First-principles data

compound  symmetry  case  functional  result  expt.
Hg2Ga4GeSiP8  Pm, monoclinic  -  hybrid DFT (HSE06)  enthalpy of formation -0.29 eV atom⁻¹  -
Lu3InO6  R-3  -  DFT (r2SCAN)  average volume per atom 13.7 Å³/atom  -
ε-Ti2N  -  -  Meep, on r2SCAN  extinction ratio of the wire grid at 365 nm 24.9 dB; TM transmittance of the wire-grid polarizer at 365 nm 65 %  -
Hf2Zr5NbN8  Immm, orthorhombic  -  DFT (r2SCAN)  average volume per atom 11.8 Å³/atom  -
Ni3GaTe2  P63/mmc  -  DFT (r2SCAN)  room-temperature resistivity 22.0 micro-ohm cm  -
Y2Zr3N6  C2/m, monoclinic  -  DFT (r2SCAN)  enthalpy of formation -1.83 eV atom⁻¹  -
ScZrTe3  Imm2, orthorhombic  -  DFT (r2SCAN)  net magnetization 0.00 μ_B/atom  -
CsFeAl2F9  C2/c, monoclinic  temperature: 300  Boltzmann equation in r2SCAN  mean fractional phonon linewidth ⟨Γ/ω⟩ at room temperature from r²SCAN 3.0 %; Wigner coherence term as a fraction of the total lattice thermal conductivity at room temperature (r2SCAN, Boltzmann transport) 29.39 %  -
InGa5N6  Cm, monoclinic  temperature: 300  Boltzmann equation in PET-MAD, on a structure that the potential relaxed and DFT didn't  Tr(κ_L)/3 at room temperature (BTE, ML interatomic potential) 86.37 W/m·K; lattice thermal conductivity (LTC) along the highest-LTC direction, MLFF-based BTE, 300 K 102.12 W/m·K; smallest principal value of the MLIP-based BTE lattice thermal conductivity tensor at room temperature 63.73 W/m·K; max/min LTC anisotropy at room temperature (MLIP-BTE) 1.60; Tr(κ_L)/3 of the isotope-pure crystal at room temperature from the phonon Boltzmann equation with an ML interatomic potential 99.32 W/m·K; avg. phonon linewidth/frequency (300 K, BTE, ML potential) 0.23 %  -
NaMnHTe  P-6m2, hexagonal  -  r2SCAN+rVV10  average volume per atom 19.2 Å³/atom  -
AgCuSc2Te4  R3m, rhombohedral  temperature: 300  DFT (r2SCAN)  r2SCAN-BTE phonon thermal conductivity at room temperature, maximised over all directions 1.63 W/m·K; r2SCAN-BTE orientationally averaged lattice thermal conductivity at room temperature in the isotopically pure limit 1.44 W/m·K; τ_4ph⁻¹/τ_tot⁻¹ for heat-carrying modes (r2SCAN-BTE, T = 300 K) 18.5 %; κ-weighted median phonon MFP (r2SCAN, BTE, 300 K) 35.9 nm; a-axis lattice thermal conductivity at room temperature (r2SCAN, phonon BTE) 1.63 W/m·K; lattice thermal cond. κ_latt ∥ b (T = 300 K, r2SCAN, Boltzmann eq.) 1.63 W/m·K  -
Ba2PbTiO6  P4mm, tetragonal  (310) surface  DFT (r2SCAN)  surface energy γ 1.07 J/m^2  -
anatase-type SnO2  I4_1/amd, tetragonal  -  hybrid DFT (HSE06)  enthalpy of formation -1.62 eV atom⁻¹  SnO2 (tetragonal, P42/mnm): formation enthalpy = -577.63 kJ/mol (298 K)
Mg4CuAg3Sb4  I-4m2, tetragonal  -  hybrid DFT (HSE06)  calculated minimum direct band gap 0.58 eV  -
tetragonal perovskite PbTiO3  -  -  r2SCAN+rVV10  orientation-averaged dn/dp 35.70 10⁻³ per GPa; highest photoelastic stress coefficient 8.87 per TPa; maximum acousto-optic figure of merit M_2 for longitudinal waves 74.69 10⁻¹⁵ s³/kg; max. Brillouin FOM (n⁷p²/ρv) 1427 10⁻⁹ m² s/kg  -
ScAuSi  F-43m, cubic  (110) surface  DFT (r2SCAN)  surface energy γ 1.00 J/m^2  -